{"compound": "ZrAgAl", "system": "(001)-oriented film, around 11 Å in thickness, indices relative to the ordered structure's axes, outermost Ag exchanged for Hg", "method": "optB86b-vdW", "average DOS within approximately ±0.2 eV of the Fermi level [states/eV per atom]": 0.575}
{"compound": "α′-Ag3In", "space_group": "Pm-3m", "system": "(111) surface, 7.2 Å film", "method": "r²SCAN", "surface formation energy [J m⁻²]": 0.73}
{"compound": "Nb2Fe", "space_group": "I4/mmm", "method": "PET-OMat-S (machine-learned potential)", "K0 [GPa]": 182}
{"compound": "LuScS2Br2", "space_group": "Pmm2", "method": "r2SCAN+D3(BJ)", "remark": "doubtful", "hole effective mass (harmonic mean over directions) [m_0]": 0.616}
{"compound": "Fe5Al3", "space_group": "Cmmm", "method": "MS-PBEl", "remark": "doubtful: it includes the strain energy of another functional's geometry", "formation energy [eV/atom]": -0.23}
{"compound": "HfPdCu", "space_group": "I4mm", "method": "r²SCAN", "volume per atom [Å³ per atom]": 15.9}
{"compound": "ordered CdS0.2Se0.8", "space_group": "I-4m2", "system": "(100)-oriented surface, film 8.5 angstroms in thickness", "method": "PET-MAD-S 1.6 (machine-learned potential)", "surface formation energy [J m⁻²]": 0.37}
{"compound": "hcp Al", "space_group": "P63/mmc", "system": "Hg substituting for Al, 1 in 48", "method": "GGA-PBEsol", "average DOS within approximately ±0.4 eV of the Fermi level [states/eV per atom]": 0.436}